First-principles data

r2SCAN+rVV10 run on one F atom on free-standing monolayer h-BN with a 21.8° tilt grain boundary of pentagons and heptagons containing N–N bonds, relaxed defect with distinct sides, one designated upper (remark: bonds of the sheet break open; the atom probably desorbs more easily than it passes) finished: zero-point correction to the barrier to pass through the sheet from where it lands (from above) = 0.01 eV
r2SCAN+rVV10 run on single B atom on a pristine freestanding 1H-WS2 monolayer (remark: bonds of the sheet break open; only between two bound sites, not for getting free) finished: zero-point energy correction to the permeation barrier from the adsorption site = -0.03 eV
r2SCAN+rVV10 run on one N atom on free-standing monolayer h-BN with a six-atom hole (one ring) whose 6 rim atoms each carry one H (remark: the atom probably desorbs more easily than it passes; assumes that the spin changes freely; changing places with one of the sheet's atoms may be far easier) finished: zero-point energy correction to the permeation barrier from the adsorption site = -0.07 eV
r2SCAN+rVV10 run on one P atom on suspended h-BN monolayer with 6 O atoms substituted at the rim of a four-atom vacancy made of one N and its three neighbours (remark: the atom probably desorbs more easily than it passes; assumes that the spin changes freely) finished: zero-point energy correction to the permeation barrier from the adsorption site = 0.02 eV